First-principles data

When an O atom (bonded to 1 In, 1 Ga and 1 Zn at 1.83 to 2.17 Å) in amorphous 1:3:6 indium-gallium-zinc oxide (defect-free, quenched sample 6) is calculated with LAK on r²SCAN geometries (remark: such values missed their lab check; a learned potential made the glass), the ¹⁷O quadrupolar coupling constant C_Q is 4.41 MHz.
When an additional vanadium atom in the amorphous Ru70Ta30 matrix (relaxed from the largest voids, mean over sites) is calculated with DFT-r2SCAN (remark: a learned potential made the glass), the V Bader charge in the transition state for the lowest-barrier migration hop is 0.92 e, the V_Bader(V) at the lowest-barrier saddle point is 9.9 Å³, the local moment on the V atom at the top of the lowest migration barrier is 0 μB and the V nearest-neighbor distance in the transition state of the easiest hop is 2.28 Å.
When gaseous W(OSiH2OSiH2OSiH2OSiH2Cl)Cl4 is calculated with ωB97M-V//ωB97X-D3(BJ), the spin multiplicity of the ground state is 2.
When an O atom (bonded to 3 In; 1.57 Å from the defect) at interstitial H (charge +1; as a hydroxyl; nearest metals In at 2.6 Å, In at 2.7 Å, In at 2.8 Å, In at 2.9 Å and In at 3.0 Å) in amorphous indium zinc oxide with an atomic In:Zn ratio of 5:1 is calculated with DFT-r2SCAN (remark: not checked against measurements; a learned potential made the glass; without the cell's charged background, about 0.2 eV higher per unit of positive charge; with the core hole its sign may differ), the initial-state chemical shift of the O 1s binding energy from its mean in the defect-free film is 0.17 eV and the initial-state oxygen 1s core-electron binding energy minus that of the same atom without the defect is 0.34 eV.
We ran DFT-PBEsol on perovskite BaTiO3 with 2 substitutional N_O and 1 V_O in 8 formula units (lowest arrangement found, stress-free, space group P1, pseudocubic axes a ≤ b ≤ c) (remark: the same calculation in PBEsol on the r2SCAN+rVV10 structure missed its lab check) and found that its a-axis high-frequency permittivity ε∞ is 6.31, its b-axis optical permittivity is 6.26 and its high-frequency dielectric constant along c is 6.02.
When a Ga atom (bonded to 4 O; 3.24 Å from the defect) at an O vacancy holding two H (charge +2; as one H on metal and a hydroxyl; the missing O was bonded to 3 Ga; nearest metals Ga at 1.8 Å, Ga at 2.1 Å, Ga at 2.1 Å, Ga at 3.1 Å and Ga at 3.6 Å) in amorphous indium gallium oxide with an atomic In:Ga ratio of 1:5 is calculated with DFT-r2SCAN (remark: not checked against measurements; a learned potential made the glass; without the cell's charged background, about 0.2 eV higher per unit of positive charge; with the core hole its sign may differ), the initial-state chemical shift of the Ga 1s binding energy from its mean in the defect-free film is 0.39 eV and the initial-state gallium 1s core-electron binding energy minus that of the same atom without the defect is 0.29 eV.
When C on the N site (CN) in beta-trisilicon tetranitride (2c (on the threefold axis) N site, charge +1, C relaxed off the site, no free-carrier scattering, 1e20 defects/cm³) is calculated with HSE06 (partly with r²SCAN force constants) + T-matrix and Boltzmann transport (remark: the same calculation in r2SCAN missed its lab check on dopants that give free carriers; this method makes the pure crystal's conductivity far too high), the mean inverse phonon lifetime at 2 THz from the defect mass difference alone is 0.00063 ns⁻¹, the mean inverse phonon lifetime at 3 THz from the defect mass difference alone is 0.0043 ns⁻¹, the mean inverse phonon lifetime at 4 THz from the defect mass difference alone is 0.0088 ns⁻¹, the mean inverse phonon lifetime at 6 THz from the defect mass difference alone is 0.065 ns⁻¹, the mean inverse phonon lifetime at 8 THz from the defect mass difference alone is 0.35 ns⁻¹ and the mean inverse phonon lifetime at 12 THz from the defect mass difference alone is 2.9 ns⁻¹.
We ran r²SCAN+rVV10 on a shorted metal-ferroelectric-metal structure of Pca2_1 Hf0.5Zr0.5O2(001) with W(110) as top and bottom electrodes (8 cation planes thick, ordered alloy, bcc W strained to fit the film, abrupt single-domain model, polarization counted from cubic fluorite, with Ru in place of the metal of the electrode's first plane at its top interface, polarized toward the top interface) (remark: the same calculation in HSE06 missed its lab check; an electrode reconstructed) and found that its electron barrier Φe at the interface with negative bound polarization charge is 1.62 eV, its EC − EF at the interface that the polarisation points towards is 2.47 eV, its hole Schottky barrier height with polarization pointing away from the interface is 3.01 eV and its hole SBH at the interface on the head side of the polarization vector is 2.16 eV.
When the reaction 1/2 S2(g) → S(surface) on S-covered Si(100) at 0.8 S atoms/nm², starting from the clean p(2×2) buckled-dimer surface (1.18 nm² cell) is calculated with rev-vdW-DF2//r²SCAN+rVV10 (remark: r2SCAN+rVV10 missed its lab check on metals), the cumulative average reaction energy up to this coverage, starting from zero is -2.35 eV.
We ran RPBE on one Re adatom on pristine θ-TaN(0001) with Ta termination (unreacted with the surface) (remark: the same calculation in r2SCAN+rVV10 missed its lab check) and found that its binding energy relative to the free atom (positive = bound) is 6.25 eV.
We ran DFT-HSE06 on C_O with added F near the a-SiO2/a-InGaZnO4 interface (1.7 Å into the amorphous InGaZnO4 from interface 1) (remark: one site in one model; the passivant doesn't stay bonded at the defect; this method missed its lab check) and found that its Fermi contact term of the C-13 hyperfine interaction on the highest-spin-density atom, charge state +4 is 546.1 MHz.
We ran rev-vdW-DF2 on r²SCAN+rVV10 geometries on individual Mg atom on a free-standing 1H-MoSe2 monolayer in which O occupies one Se site of the upper Se plane (remark: the same calculation in r2SCAN+rVV10 missed its lab check) and found that its Eb at the lowest-energy site, relative to the free atom (positive = bound) is 1.03 eV, its ΔETS for atom permeation, referenced to the gas-phase atom is 3.26 eV, its most favorable site energy, adatom on the perfect sheet as reference is -0.68 eV and its transition-state energy for passing through the sheet, relative to an adatom on the pristine sheet is 3.61 eV.
We ran RPBE//rev-vdW-DF2 on MoF5* + Si* → MoF4* + SiF* on tetragonal MoSi2(112) (Si termination, precovered with 16.9 Si per nm²) (1.24 nm² cell) (remark: the layer has a lower arrangement that the search missed; the surface itself rearranges; the layer rearranges into a lower form than its reference; the clean surface was searched harder than the layer) and found that its transition-state destabilisation relative to the clean surface, both energies referenced to the gas (positive = less stable) is 0.88 eV.
We ran LAK on r²SCAN geometries on an O atom (bonded to 2 Ga and 2 Zn at 1.86 to 2.16 Å) in amorphous gallium zinc oxide with an atomic Ga:Zn ratio of 5:1 (defect-free, quenched sample 8) (remark: such values missed their lab check; a learned potential made the glass) and found that its ¹⁷O quadrupolar coupling constant C_Q is 2.40 MHz.
When Sb on the Al site (SbAl) in cubic Ga7AlAs8 (space group F-43m) (an ordered alloy) is calculated with DFT-HSE06 (remark: a further charge may be stable), the highest stable charge q is 2 e and the lower limit of the stable charge states is 0.00 e.
When an extra Y atom in hydrogenated amorphous silicon carbonitride (SiCN:H) with 21% H (charge +1, mean over cells' lowest sites) is calculated with DFT-r2SCAN (remark: the glass is a bond-switching model; the guest binds to a flaw of the glass in some cells), the net Bader charge of Y is 2.03 e and the M_tot is 0.0 μB.